First-principles data

Crystal	Space group	Case	Functional	Remark	Result
CoCl adsorbed on Si-terminated CoSi2(111) precovered with 8.1 Cl per nm²	-	1.12 nm² cell	optB88-vdW//rev-vdW-DF2	the same calculation in rev-vdW-DF2 missed its lab check on clean surfaces; the layer rearranges into a higher form than its reference, and a lower one may exist	E_f [reference phases: Co(s), HCl(g), H2(g)] 1.25 eV; coverage-induced change in adsorption energy from the clean surface (positive if weaker) 2.43 eV
amorphous Al2O3 surface bearing 7.2 OH groups per nm²	-	dicarbonyl(methylcyclopentadienyl)(nitrosyl)molybdenum adsorbed on a full inhibitor layer of (dimethylamino)trimethylsilane (bound by SiMe3(NMe2) + H* → SiC3H9* + C2H7N; 2.7 per nm²), less one molecule per cell,, surface cell area 1.11 nm²	r2SCAN+rVV10	not checked against measurements; one patch of a glass that a learned potential made; the slab has a lower form	molecular E_ads, negative for exothermic adsorption -0.86 eV
amorphous HfO2 surface bearing 6.7 OH groups per nm²	-	reaction [C6H6N]* + Hf(MeCp)2Me(OMe) → Me* + [C6H6N]Hf(MeCp)2(OMe) (Hf(MeCp)2Me(OMe) = methoxo(methyl)bis(methylcyclopentadienyl)hafnium) at a full inhibitor layer of aniline (bound by aniline + OH* → C6H6N* + H2O; 4.2 per nm²), in-plane cell area 1.19 nm², pressure of the gas 10 Pa	transition-state theory on ωB97M-V//r2SCAN+rVV10	not checked against measurements; one patch of a glass that a learned potential made; with estimated vibrations	−kB d ln k_des/d(1/T) of the gaseous product at 250 °C 1.05 eV; log10 k in s⁻¹ for the product desorption step at 250 °C 10.2
the gas-phase reaction Al(OiPr)3 + NH3 → Al(NH2)(OiPr)2 + iPrOH	-	-	ωB97M-V//PBE0-D3(BJ)	not checked against measurements	enthalpy of reaction at 298 K 47.8 kJ mol⁻¹; ΔrG (298 K, 1 bar) 30 kJ mol⁻¹; ΔrG (500 K, 1 bar) 15 kJ mol⁻¹; ΔrG (700 K, 1 bar) 0.0 kJ mol⁻¹
aqueous conversion of [In(NH2OH)(OH)(H2O)4]²⁺ (octahedral, singlet, ligand bound by 1 O on N, protonated at amine N) to [In(NH2OH)(OH)(H2O)4]²⁺ (octahedral, singlet, ligand bound by 1 amine N, protonated at O on N)	-	ligand, in any protonation state: hydroxylamine	PBE0-D3(BJ)/SMD//B3LYP-D4 with no outer waters	not checked against measurements	standard-state Gibbs free energy change (25 °C) 10.2 kJ mol⁻¹
InGaZnO4 in the amorphous phase	-	Ga atom (with a share of the trapped electrons; neighbours O at 1.84, 1.90 and 1.99 Å; nearest metal Zn at 2.51 Å; 1.69 Å from the defect) at an O vacancy (charge 0; the missing O was bonded to 1 In, 1 Ga and 2 Zn; nearest metals Ga at 1.7 Å, Zn at 1.8 Å, Zn at 2.3 Å, In at 2.4 Å and Zn at 3.2 Å)	LAK ΔSCF on r2SCAN geometries	not checked against measurements; a learned potential made the glass	Ga 2p chemical shift in binding energy, referenced to the average of all Ga sites in the defect-free film -0.96 eV
amorphous indium-gallium oxide (1:1 In:Ga)	-	Ga atom (bonded to 4 O; 2.98 Å from the defect) at interstitial H (charge +1; as a hydroxyl; nearest metals Ga at 2.4 Å, In at 2.7 Å, Ga at 3.0 Å, Ga at 3.0 Å and In at 3.1 Å)	r2SCAN	not checked against measurements; a learned potential made the glass; without the cell's charged background, about 0.2 eV higher per unit of positive charge; with the core hole its sign may differ	initial-state Ga 1s core-level binding energy shift relative to the Ga average in the defect-free film 0.27 eV; Ga 1s BE shift (initial state only, same atom, defective minus pristine) 0.03 eV
diamond cubic Si	Fd-3m	Ga on Si's site next to interstitial Cu, charge 0, atom: Ga with 4 Si at 2.33 to 2.45 Å and 1 Cu at 2.39 Å, part of the defect	HSE06 ΔSCF on r2SCAN geometries	such values missed their lab check, which had only other elements; one k-point can split like atoms by about 0.3 eV	Ga 2p XPS chemical shift vs. Ga on the Si site (q = -1) 0.65 eV
bare cubic TaN(100), distorted	-	reaction H2 → H* + H* (with one H going to the surface's N), in-plane cell area 1.54 nm², pressure of the gas 10 Pa	transition-state theory on r2SCAN+rVV10	this method missed its lab check on barriers; a structure isn't fully relaxed; the ideal slab's distortion is peculiar to this cell; with estimated vibrations	log10 of the prefactor of the reaction from the adsorbed state in s⁻¹ at 250 °C 12.2; common logarithm of the forward reaction rate coefficient (per second, from the adsorbed state) at 250 °C 7.4
the 180° domain wall on (11-20) in wurtzite InN	-	the armchair inversion boundary, at -2% biaxial strain across the polar axis	r2SCAN	not checked against measurements; one structure has almost no gap	domain wall energy 271.2 mJ/m²; domain-wall sideways-motion barrier per unit area (entire wall advancing one step) 254.6 mJ/m²
dissociative electron attachment to gas-phase Co(PF3)2 forming PF3⁻ and Co(PF3)	-	-	B2GP-PLYP-D3(BJ)//ωB97X-D3(BJ)	not checked against measurements; the double hybrid and the other functionals disagree; spin-contaminated; an electronic state is unsure	thermochemical reaction threshold ΔE(0 K) 0.43 eV
bare C54-TiSi2(001)	-	C atom (bonded to 3 H and N; one of 6 alike) of intact adsorbed HfCp(NMe2)3, coverage 0.64 per nm²	PBEsol ΔSCF on r2SCAN+rVV10 geometries	not checked against measurements; the thin slab distorts; the surface is metastable, as it has a lower form; partly dissociated, with a bond stretched by over 18%; the hole is probably overscreened in this small cell; a charge-transfer final state, so the main line may lie higher	C 1s core-level shift (CLS) referenced to C with 3 H and one N as bonded neighbors in the free CpHf(NMe2)3 molecule, corrected by adding the work function of the adsorbate-free surface -0.88 eV
F on O's site in amorphous In-Zn oxide (In:Zn = 1:1)	-	at an O site originally bonded to Zn at 1.93 Å, Zn at 1.95 Å, In at 2.05 Å, Zn at 2.18 Å, Fermi level at the conduction band minimum, against ½F2 and ½O2	HSE06 (relaxed in HSE06)	a learned potential made the glass; not checked against measurements; one site in one model; includes a lasting rearrangement of the glass	formation energy at charge -1 3.54 eV
layer of adsorbed NO on Si-terminated hexagonal MoSi2(10-11)	-	supercell area of 1.07 nm²	rev-vdW-DF2	not checked against measurements	mean adsorption energy (per adsorbate, negative for favorable adsorption) at a surface density of 1.9 nm⁻² -2.46 eV; mean adsorption energy (per adsorbate, negative for favorable adsorption) at a surface density of 2.8 nm⁻² -2.40 eV
Al(CH3)I_ads → Al(CH3)_ads + I_ads on aluminum-terminated Al3Ta(110)	-	-	r2SCAN+rVV10//rev-vdW-DF2	this method puts whole depositions too far uphill	ΔEr (each adsorbed species calculated separately) 0.38 eV
the gas-phase ion-pair formation e⁻ + InBr3(NCMe) → InBr2(NCMe)⁺ + Br⁻ + e⁻	-	NCMe: acetonitrile	r2SCAN-D4//ωB97X-D3(BJ)	not checked against measurements	thermochemical reaction threshold ΔE(0 K) 6.64 eV